{"formula": "Co2 Ni3 Si10", "sg": "Immm", "case": "+3% uniaxial strain parallel to [100]", "xc": "DFT-PBEsol", "remark": "doubtful: the average over energy may be far from the value at the Fermi level itself, and can even change the other way", "density of states within about 0.4 eV of the Fermi energy [states/eV per atom]": 0.183}
{"formula": "B2 Si1 Ti5", "sg": "I4/mcm", "xc": "SCAN", "density of states within about 0.4 eV of the Fermi energy [states/eV per atom]": 1.206}
{"formula": "Re2 S3 Se5 W2", "sg": "P3m1", "xc": "SCAN", "density of states within about 0.4 eV of the Fermi energy [states/eV per atom]": 0.410}
{"formula": "ReAl6", "sg": "Cmcm", "xc": "DFT-PBEsol", "density of states within about 0.4 eV of the Fermi energy [states/eV per atom]": 0.247}
{"formula": "In1 Te4 V1", "sg": "P-6m2", "case": "magnetic moments reversed on every other (0001) plane", "xc": "PBE+D3(BJ)", "density of states within about 0.4 eV of the Fermi energy [states/eV per atom]": 0.705, "maximum site-projected spin moment [Bohr magnetons]": 0.876, "energy difference E − E_FM (reference initialized as FM) [meV per V atom]": 50.65}
{"formula": "Co12 Nb1 Ta2 W1", "sg": "I4/mmm", "case": "+1.6% equibiaxial strain in (001), other strain components zero", "xc": "DFT-PBE", "density of states within about 0.4 eV of the Fermi energy [states/eV per atom]": 1.024}
{"formula": "Si5 Sn2", "sg": "Imma", "xc": "rSCAN", "density of states within about 0.4 eV of the Fermi energy [states/eV per atom]": 0.171}
{"formula": "Au3 Bi1 Cu3 Sn5", "sg": "P3m1", "xc": "WC", "density of states within about 0.4 eV of the Fermi energy [states/eV per atom]": 0.365}
{"formula": "WTi2HfS8", "sg": "P-6m2", "xc": "DFT-r2SCAN", "remark": "doubtful: the average over energy may be far from the value at the Fermi level itself, and can even change the other way", "density of states within about 0.4 eV of the Fermi energy [states/eV per atom]": 0.167}
{"formula": "Co1 Ni1 Si4", "sg": "R-3m", "case": "biaxially strained by -1.6% in the (0001) plane", "xc": "DFT-PBE", "density of states within about 0.4 eV of the Fermi energy [states/eV per atom]": 0.213, "strain energy per atom [meV atom⁻¹]": 6.984, "mean in-plane stress σ_∥ (positive = tensile) [GPa]": -5.394}
{"formula": "Co1 Ni3 Si8", "sg": "C2/m", "xc": "DFT-PBEsol", "density of states within about 0.4 eV of the Fermi energy [states/eV per atom]": 0.200}
{"formula": "RhIr3O8", "sg": "Cmmm", "case": "+2% biaxial strain in the (001) plane", "xc": "DFT (LDA)", "density of states within about 0.4 eV of the Fermi energy [states/eV per atom]": 0.488, "mean in-plane stress σ_∥ (positive = tensile) [GPa]": 8.785}
{"formula": "Ni2 Ru1 Si8 Ti1", "sg": "P2/m", "xc": "revTPSS", "density of states within about 0.4 eV of the Fermi energy [states/eV per atom]": 0.319}
{"formula": "Cs2LaTa2O8", "sg": "P4/mmm", "case": "+1.6% uniaxial strain along [100]", "xc": "DFT-r2SCAN", "remark": "doubtful: the average over energy may be far from the value at the Fermi level itself, and can even change the other way", "density of states within about 0.4 eV of the Fermi energy [states/eV per atom]": 0.381}
{"formula": "Se4 Sn1 Ti1", "sg": "Imma", "case": "-2.25% equibiaxial strain in (001), other strain components zero", "xc": "DFT-PBE", "density of states within about 0.4 eV of the Fermi energy [states/eV per atom]": 0.333}
{"formula": "ordered ReS0.75Se1.25", "sg": "P3m1", "xc": "rev-vdW-DF2", "density of states within about 0.4 eV of the Fermi energy [states/eV per atom]": 0.741}